Computed values

Mo [Im-3m], -2.25% biaxial strain in the (111) plane; LDA; density of states within about 0.2 eV of the Fermi level: 0.625 states/eV per atom; mean Fermi velocity: 8.020 10⁵ m/s
Cr8Ir [I4/mmm], -3% [001] uniaxial strain; r²SCAN; density of states within about 0.2 eV of the Fermi level: 0.910 states/eV per atom; uniaxial stress, positive in tension: -14.80 GPa
La2Ir3CuTl4 [P-4m2]; LDA; density of states within about 0.2 eV of the Fermi level: 0.445 states/eV per atom
V3N [P-6m2]; r²SCAN; density of states within about 0.2 eV of the Fermi level: 1.042 states/eV per atom; mean Fermi velocity: 2.311 10⁵ m/s
Ti5WFe4 [P4/mmm], P = 4 GPa; sX-LDA; density of states within about 0.2 eV of the Fermi level: 0.364 states/eV per atom
Rh2CoAgAl4 [R-3m]; HSE06; density of states within about 0.2 eV of the Fermi level: 0.406 states/eV per atom
IrTi7 [P2/m]; AM05; density of states within about 0.2 eV of the Fermi level: 1.620 states/eV per atom
L10 FeNi [P4/mmm]; PBEsol; density of states within about 0.2 eV of the Fermi level: 0.636 states/eV per atom; mean Fermi velocity: 4.493 10⁵ m/s; spin polarisation near the Fermi level: -29.49 %; largest spin moment on one atom: 2.521 μB; vs experimental value: Fe0.5Ni0.5 (alloy, Fm-3m): ordered moment 2.6 μB (for Fe, neutron diffraction and magnetometry)